Q: What does r2SCAN+rVV10 give for monoclinic YKGeS₃ (P2₁/m)?
A: The shear modulus is 21 GPa and the modulus of elasticity is 52 GPa.

Q: What does r²SCAN give for tetragonal ZnBe₂Ir₂ (P4/mbm)?
A: The shear modulus is 83 GPa and the modulus of elasticity is 222 GPa.

Task: estimate the r²SCAN result for Ba5Ru2O10 (P63/mmc).
Answer: shear modulus 37 GPa and modulus of elasticity 97 GPa

Task: estimate the r2SCAN+rVV10 result for trigonal Nb₁₈Sb₁₁Te₃₁ (P3m1).
Answer: shear modulus 40 GPa and modulus of elasticity 103 GPa